DFT results

crystal, symmetry, system, theory, remark, result
ScAl3, Pm-3m, Si_Sc center, RPBE on r²SCAN geometries, not checked against measurements, dissolution energy of Si with elemental bulk Si and Sc as reference states 3.04 eV
interstitial La in a-SiCN:H with 39 at.% H, -, "in charge state +1, EF = (E_VBM + E_CBM)/2, averaged over the most favourable site per cell", r2SCAN, not checked against measurements; the glass is a bond-switching model, heat of solution relative to bulk La -0.88 eV; solution energy relative to an isolated La atom -4.81 eV
W2C, P-31m, "Ru_C center, most favorable crystallographically distinct site", r2SCAN, not checked against measurements, solution energy of Ru relative to bulk Ru and diamond 4.44 eV
interstitial Mg in a-SiCN:H with 39 at.% H, -, "in charge state +2, EF = (E_VBM + E_CBM)/2, averaged over the most favourable site per cell", PBEsol on r²SCAN geometries, not checked against measurements; the glass is a bond-switching model; the glass settled further in some cells, heat of solution relative to bulk Mg 1.35 eV; solution energy relative to an isolated Mg atom -0.36 eV